Crystal & Space group & Case & Theory & Remark & Result \\
\hline
HZO & Pc, #7 & O interstitial (Oᵢ), N↑ − N↓ equivalent to 0 μB at q = +2 and 1 μB at q = +1, higher-lying local minimum at q = +1 & r²SCAN & one charge is never the lowest (negative U); such values missed their lab check & effective phonon energy at charge +2, +2/+1 configuration coordinate 63 meV; relaxation energy in charge state +1, from the equilibrium geometry of charge state +2 3.42 eV; Huang–Rhys S of the final charge state +1 after a vertical transition at the geometry of charge state +2 110; effective phonon energy at charge +1, +2/+1 configuration coordinate 31 meV \\
gallium nitride & - & Na incorporated on the Ga sublattice (NaGa), defect charge +1, point group C3v & RPBE at r2SCAN's lattice & the ground state's spin is unsure & average distance between the defect Na atom and 4 neighboring N atoms 2.208 Å \\